With r2SCAN, we obtain for Sr₂Sc₂O₅ [Ima2, orthorhombic] a density of 4.28 g/cm³, a formation energy ΔEcp relative to the most competing phases of 32 meV atom⁻¹ and a cohesive energy of 6.34 eV/atom.

Calculations on BiReO₄ [C2/c, monoclinic] with r2SCAN yield a density of 9.56 g/cm³, a formation energy ΔEcp relative to the most competing phases of 53 meV atom⁻¹ and an electronic density of states at the Fermi level N(EF) of 0.34 per eV per atom.

Calculations on Mn₂Co₃Sb₄ [P4₂/m, tetragonal] with r2SCAN yield a density of 7.41 g/cm³, a formation energy ΔEcp relative to the most competing phases of 88 meV atom⁻¹, a cohesive energy of 3.51 eV/atom and an electronic density of states at the Fermi level N(EF) of 0.31 per eV per atom.

Calculations on 2H-VS₂ [P6₃/mmc, hexagonal] with r2SCAN+rVV10 yield a density of 3.62 g/cm³, a formation energy ΔEcp relative to the most competing phases of 14 meV atom⁻¹ and a cohesive energy of 4.75 eV/atom.

Calculations on BaCa2(O2)3 [P-1] with r2SCAN yield a density of 4.21 g/cm³, a formation energy ΔEcp relative to the most competing phases of 50 meV atom⁻¹ and a cohesive energy of 4.67 eV/atom.

Calculations on TaSiSb [P4/nmm, tetragonal] with r2SCAN yield a density of 10.06 g/cm³, a formation energy ΔEcp relative to the most competing phases of 71 meV atom⁻¹, a cohesive energy of 5.34 eV/atom and an electronic density of states at the Fermi level N(EF) of 0.20 per eV per atom.

With r2SCAN, we obtain for Ti₅Re₃OsPd [P4/mmm, tetragonal] a density of 12.13 g/cm³, a formation energy ΔEcp relative to the most competing phases of 10 meV atom⁻¹, a cohesive energy of 6.41 eV/atom and an electronic density of states at the Fermi level N(EF) of 0.48 per eV per atom.

Calculations on Ba5In3HfTa3O18 [P-1] with r2SCAN yield a density of 7.95 g/cm³ and a cohesive energy of 6.29 eV/atom.

Calculations on NaMn₃O₇ [R3̄, rhombohedral] with r2SCAN yield a density of 3.81 g/cm³, a formation energy ΔEcp relative to the most competing phases of 81 meV atom⁻¹ and a cohesive energy of 4.65 eV/atom.

As measured, MnSi2 (phase not stated) has a density of 5.24 g/cm³ (286 K). Calculations on MnSi₂ [I4/mmm, tetragonal] with r2SCAN yield a density of 5.29 g/cm³, a formation energy ΔEcp relative to the most competing phases of 39 meV atom⁻¹, a cohesive energy of 4.39 eV/atom and an electronic density of states at the Fermi level N(EF) of 0.17 per eV per atom.

With r2SCAN, we obtain for W5Re24 [I-43m] a density of 20.37 g/cm³, a formation energy ΔEcp relative to the most competing phases of -18 meV atom⁻¹, a cohesive energy of 7.63 eV/atom and an electronic density of states at the Fermi level N(EF) of 0.83 per eV per atom.

Calculations on W₅ReSi [P4/nmm, tetragonal] with r2SCAN yield a density of 17.70 g/cm³, a formation energy ΔEcp relative to the most competing phases of 22 meV atom⁻¹, a cohesive energy of 7.51 eV/atom and an electronic density of states at the Fermi level N(EF) of 0.48 per eV per atom.